First-principles data

At the r²SCAN-L level, Cu substituting for Pt in A15 V3Pt [Pm-3n] (1 in 8) shows a density of states within about 0.4 eV of the Fermi level of 1.222 states/eV per atom. According to DFT-HSE06, a slab model of the (001) surface of VMo (~12 Å slab cut parallel to the {100} planes of the cubic parent structure) has a density of states within about 0.2 eV of the Fermi level of 0.996 states/eV per atom. At the DFT-PBEsol level, the point defect V_Pt× (site 2 of 3) in Pt₅Cu₃ [R3̄m, #166] (32-atom cell, Cu-rich growth conditions) shows a formation energy of 1.38 eV. At the DFT-PBEsol level, a slab model of the (101) surface of TaCu₅ (thickness ≈ 10 Å, indexed as {301} in the underlying tetragonal cell, Rh substituted for the outermost Cu) shows a density of states within about 0.2 eV of the Fermi level of 0.719 states/eV per atom. At the DFT-PBEsol level, the point defect Cs_Ba in Ba₂CaS₃ [P3̄m1, #164] (substitution level 1/8) shows a calculated widest gap near the Fermi level of 2.000 eV and a calculated gap between filled and empty levels of 0.000 eV. According to DFT-r2SCAN, the (101) surface of MoSi2-type Au₂Al [I4/mmm, #139] (12.4 Å thick layer) has a surface energy of 1.21 J/m2. According to sX-LDA, the (112̄0) surface of CsHSe [R3m, #160] (14.0 Å thick layer) has a calculated band gap of 3.15 eV. According to SCAN+rVV10, the (11-20) surface of Ga3Al2P4Sb [R3m] (3.9 Å film) has an ionization potential of 5.74 eV. According to DFT-r2SCAN, MgYPd₄SnPb [C2/m, #12] has a mean distance from Sn to its 14 nearest neighbours of 3.054 Å and a mean distance from Pb to its 14 nearest neighbours of 3.112 Å. According to DFT-HSE06, Cu₄Sn₃Bi [Pmm2, #25] has a formation energy of 0.02 eV/atom. At the DFT-r2SCAN level, the point defect Mg_Pt× in MgPtAs [F4̄3m, #216] (pure-element reservoirs, 48-atom supercell) shows a formation energy of 1.22 eV. According to DFT-HSE06, the point defect Hg_Zr× in ZrHgS₂ [R3̄m, #166] (pure-element reservoirs, 28-atom supercell) (remark: doubtful: it includes the strain energy of another functional's geometry) has a formation energy of 5.13 eV.